Computed values

At the ωB97X-D3(BJ) level, gaseous Se(tBu)2⁻ (doublet, in loosely held pieces, anion of: bis(tert-butyl)selenium) (remark: the ion is at best metastable) shows a ZPE of 6.520 eV.
According to ωB97X-D3(BJ), gaseous Zr(tBu)(OMe)3⁺ (doublet, cation of: (tert-butyl)trimethoxozirconium) has a ZPE of 6.654 eV.
At the ωB97X-D3(BJ) level, gaseous TiCl3(dmp) (name: trichloro(3-dimethylaminopropyl)titanium) shows a ZPE of 4.758 eV.
According to ωB97X-D3(BJ), gaseous VEt4⁺ (triplet, rearranged, cation of: tetraethylvanadium) has a ZPE of 7.192 eV.